Computed values

Task: estimate the PBE result for Pb5C3Ge2 [P3m1].
Answer: N(E) within ~0.2 eV of E_F 0.250 states/eV per atom

Task: estimate the PBE result for hcp Nb [P63/mmc].
Answer: N(E) within ~0.2 eV of E_F 1.404 states/eV per atom, mean Fermi speed 4.581 10⁵ m/s and ΔE vs. FCC -27.41 meV per atom

Task: estimate the PBE result for IrCo [R-3m] (remark: not the ground state).
Answer: N(E) within ~0.2 eV of E_F 1.425 states/eV per atom, mean Fermi speed 3.830 10⁵ m/s, DOS spin polarization near E_F -12.38 % and maximum local spin moment 1.520 μ_B

Task: estimate the PBEsol result for HfTaSiGe [Pm].
Answer: N(E) within ~0.2 eV of E_F 0.499 states/eV per atom

Task: estimate the PBE result for GdCuSn [P63mc] (remark: doubtful).
Answer: N(E) within ~0.2 eV of E_F 0.179 states/eV per atom and DOS spin polarization near E_F 18.56 %

Q: What does r²SCAN+D3(BJ) give for PtSTe [P3m1] (under an applied pressure of 1.5 GPa)?
A: The N(E) within ~0.2 eV of E_F is 0.223 states/eV per atom and the mean Fermi speed is 4.705 10⁵ m/s.

Task: estimate the SCAN result for LiAg3 [I4/mmm] (under biaxial strain of +1% in the (001) plane).
Answer: N(E) within ~0.2 eV of E_F 0.278 states/eV per atom and mean Fermi speed 11.26 10⁵ m/s

Task: estimate the r2SCAN result for CuHgCl4 [P-4m2] (remark: doubtful).
Answer: N(E) within ~0.2 eV of E_F 0.138 states/eV per atom and DOS spin polarization near E_F -98.46 %

Q: What does r2SCAN give for ScSe [Fm-3m] (lattice fixed to that of ScS)?
A: The N(E) within ~0.2 eV of E_F is 0.485 states/eV per atom and the mean Fermi speed is 7.813 10⁵ m/s.

Task: estimate the WC result for CsCl-type RuZr.
Answer: N(E) within ~0.2 eV of E_F 0.311 states/eV per atom and mean Fermi speed 6.892 10⁵ m/s

Task: estimate the PBE result for a 2D sheet of CuSnO2 (uniaxial strain of -0.8% in the sheet plane, transverse to the shortest primitive vector) (remark: doubtful).
Answer: N(E) within ~0.2 eV of E_F 0.230 states/eV per atom

Q: What does rev-vdW-DF2 give for PbZnBiCl [P-6m2] (under biaxial strain of +2% in the (0001) plane)?
A: The N(E) within ~0.2 eV of E_F is 0.285 states/eV per atom and the mean in-plane stress (negative in compression) is 1.423 GPa.

Task: estimate the PBE result for Ge2Pb5C [Pm].
Answer: N(E) within ~0.2 eV of E_F 0.410 states/eV per atom

Task: estimate the revTPSS result for TaO2 [I41/amd] (on the lattice of TiO2).
Answer: N(E) within ~0.2 eV of E_F 0.208 states/eV per atom

Task: estimate the PBE result for FeCo2Pd [P2/m].
Answer: N(E) within ~0.2 eV of E_F 0.861 states/eV per atom, mean Fermi speed 3.085 10⁵ m/s, DOS spin polarization near E_F -67.58 % and maximum local spin moment 2.770 μ_B

Task: estimate the LDA result for InGaNSb [Pmm2].
Answer: N(E) within ~0.2 eV of E_F 0.284 states/eV per atom and mean Fermi speed 7.550 10⁵ m/s

Q: What does PBE give for KCu4S3 [P4/mmm]?
A: The N(E) within ~0.2 eV of E_F is 0.433 states/eV per atom.

Task: estimate the PBEsol result for A-type Eu2O3 [P-3m1].
Answer: N(E) within ~0.2 eV of E_F 1.747 states/eV per atom, DOS spin polarization near E_F 100 % and maximum local spin moment 6.046 μ_B

Task: estimate the LDA result for PbGe [F-43m].
Answer: N(E) within ~0.2 eV of E_F 0.163 states/eV per atom and mean Fermi speed 8.239 10⁵ m/s

Task: estimate the PBEsol result for Pt3Pd3GeSi2 [P-62m].
Answer: N(E) within ~0.2 eV of E_F 0.188 states/eV per atom

Q: What does PBEsol give for Nb2Mo4IrPt [Pm] ([010] axis strained uniaxially by +0.8%)?
A: The N(E) within ~0.2 eV of E_F is 1.125 states/eV per atom.

Q: What does PBEsol give for Pt5CoSi2Ge [Pm]?
A: The N(E) within ~0.2 eV of E_F is 0.532 states/eV per atom, the DOS spin polarization near E_F is -32.77 % and the maximum local spin moment is 0.466 μ_B.

Task: estimate the LDA (VWN) result for bcc Ru.
Answer: N(E) within ~0.2 eV of E_F 2.034 states/eV per atom and mean Fermi speed 3.612 10⁵ m/s

Q: What does PW91 give for Zn4Sb2S [P4/mmm] (remark: doubtful)?
A: The N(E) within ~0.2 eV of E_F is 0.357 states/eV per atom.

Task: estimate the rev-vdW-DF2 result for HfSe2 [P63/mmc] (remark: doubtful).
Answer: N(E) within ~0.2 eV of E_F 0.110 states/eV per atom

Task: estimate the optB86b-vdW result for ThTc2Si2 [I4/mmm] (under biaxial strain of +1.6% in the (001) plane, other dimensions fixed).
Answer: N(E) within ~0.2 eV of E_F 0.991 states/eV per atom and mean in-plane stress (negative in compression) 4.845 GPa

Task: estimate the rev-vdW-DF2 result for NbSSe [R3m] (on the lattice of ReSSe).
Answer: N(E) within ~0.2 eV of E_F 1.065 states/eV per atom and mean Fermi speed 1.921 10⁵ m/s

Q: What does LAK give for TaNbCN [P63mc] (under biaxial strain of -1.6% in the (0001) plane)?
A: The N(E) within ~0.2 eV of E_F is 0.286 states/eV per atom.

Task: estimate the rev-vdW-DF2 result for TiW2 [Fmmm].
Answer: N(E) within ~0.2 eV of E_F 1.000 states/eV per atom and mean Fermi speed 4.535 10⁵ m/s

Q: What does vdW-DF2 give for MoAs [P63/mmc]?
A: The N(E) within ~0.2 eV of E_F is 0.501 states/eV per atom and the mean Fermi speed is 5.270 10⁵ m/s.

Q: What does MS2 give for HfNiSi4 [Amm2] (under an applied pressure of 4 GPa)?
A: The N(E) within ~0.2 eV of E_F is 0.486 states/eV per atom.

Task: estimate the PBE result for Ni2OS [P-6m2] (under an applied pressure of 10 GPa).
Answer: N(E) within ~0.2 eV of E_F 0.519 states/eV per atom and mean Fermi speed 2.546 10⁵ m/s